r²SCAN predicts that a-(HfO₂)₀.₇₃₄(La₂O₃)₀.₂₆₆ (remark: a learned potential made the glass) has a static dielectric constant of 22.7. r²SCAN gives amorphous Si56Al44 oxide (remark: a learned potential made the glass) a static dielectric constant of 5.10. r²SCAN gives a-Si₀.₆₂La₀.₁₇Al₀.₁₆Y₀.₀₅O₀.₉₀₅N₀.₆₀₃ (remark: a learned potential made the glass) a static dielectric constant of 11.5. r²SCAN gives a-(TiO₂)₀.₄₇₉(Ta₂O₅)₀.₂₂₇(ZrO₂)₀.₂₉₄ (remark: a learned potential made the glass) a static dielectric constant of 23.0. r²SCAN gives a-Ge₃₄Se₆₆ (at.%) (remark: a learned potential made the glass) a static dielectric constant of 8.95. r²SCAN gives a-(SnO₂)₀.₇(ZnO)₀.₂₅(MgO)₀.₀₅ (remark: a learned potential made the glass) a static dielectric constant of 15.3. r²SCAN gives amorphous Ga26Ge20Se54 (remark: a learned potential made the glass) a static dielectric constant of 15.4. r²SCAN predicts that a-(B₂O₃)₀.₅(Y₂O₃)₀.₃₂(Al₂O₃)₀.₁₈ (remark: a learned potential made the glass) has a static dielectric constant of 9.34. r²SCAN predicts that a-(SiO₂)₀.₉₁₉(Al₂O₃)₀.₀₈₁ (remark: a learned potential made the glass) has a static dielectric constant of 4.20. r²SCAN predicts that amorphous Si69Y17La14 oxide (remark: a learned potential made the glass) has a static dielectric constant of 8.41. r²SCAN predicts that a-Si₀.₆₃Sr₀.₃₇O₀.₉₀₂N₀.₄₈₆ (remark: a learned potential made the glass) has a static dielectric constant of 10.4. r²SCAN predicts that a-(ZnO)₀.₆₄₆(GeO₂)₀.₃₁₂(In₂O₃)₀.₀₄₂ (remark: a learned potential made the glass) has a static dielectric constant of 11.4. r²SCAN gives a-(Ta₂O₅)₀.₃₆₅(TiO₂)₀.₅₄(Bi₂O₃)₀.₀₉₅ (remark: a learned potential made the glass) a static dielectric constant of 22.7. r²SCAN gives a-Sb₃₃Se₂₈S₃₉ (at.%) (remark: a learned potential made the glass) a static dielectric constant of 18.3. r²SCAN gives a-(La₂O₃)₀.₄₃₉(HfO₂)₀.₅₆₁ (remark: a learned potential made the glass) a static dielectric constant of 22.4. r²SCAN gives a-Al₀.₄₈Si₀.₃B₀.₂₂O₁.₀₂₃N₀.₄₁₈ (remark: a learned potential made the glass) a static dielectric constant of 7.66.